DFT-r2SCAN run on Tm2GeTe in R-3m, (10-14) surface (remark: on (10−14), next to Ge and Tm) finished: barrier to splitting adsorbed N2 in r2SCAN = 0.53 eV, energy of N2's fragments side by side in r2SCAN = -1.20 eV
DFT-r2SCAN run on low-temperature Mn₄Al₁₁, (001) facet (remark: on (001), next to Al and Mn) finished: barrier to splitting adsorbed N2 in r2SCAN = 1.18 eV, barrier to splitting gaseous N2 in r2SCAN = 0.77 eV, energy of N2's fragments side by side in r2SCAN = -2.65 eV, transition-state energy for splitting N2 in r2SCAN = 0.775 eV
DFT-r2SCAN run on La₂AgSi₃ in Fmmm, (111) facet (remark: on (111), next to La and Si) finished: barrier to splitting adsorbed N2 in r2SCAN = 0.64 eV
DFT-r2SCAN run on Ca₄In₂N in I4₁/amd, (101) facet (remark: on (101), next to Ca and N) finished: barrier to splitting adsorbed N2 in r2SCAN = 1.48 eV, barrier to splitting gaseous N2 in r2SCAN = 0.95 eV, transition-state energy for splitting N2 in r2SCAN = 0.945 eV
DFT-r2SCAN run on Y₃Ge₇ in Cmmm, (010) facet (remark: on the Y side of (010), next to Ge and Y) finished: barrier to splitting adsorbed N2 in r2SCAN = 1.67 eV, barrier to splitting gaseous N2 in r2SCAN = 1.02 eV, energy of N2's fragments side by side in r2SCAN = -0.68 eV, transition-state energy for splitting N2 in r2SCAN = 1.019 eV
DFT-r2SCAN run on MgZr₃C₂ in P6₃/mmc, (0001) facet (remark: on the Zr side of (0001), next to Zr) finished: barrier to splitting adsorbed N2 in r2SCAN = 1.13 eV, energy of N2's fragments side by side in r2SCAN = -4.73 eV, transition-state energy for splitting N2 in r2SCAN = -1.575 eV
DFT-r2SCAN run on La₃ZnO in Imma, (101) facet (remark: on the LaZn side of (101), next to La and Zn) finished: barrier to splitting adsorbed N2 in r2SCAN = 0.14 eV, energy of N2's fragments side by side in r2SCAN = -4.13 eV
DFT-r2SCAN run on Nb4CoSi in P4/mcc, (110) surface (remark: on the second side of (110), next to Nb) finished: barrier to splitting adsorbed N2 in r2SCAN = 0.75 eV, energy of N2's fragments side by side in r2SCAN = -4.27 eV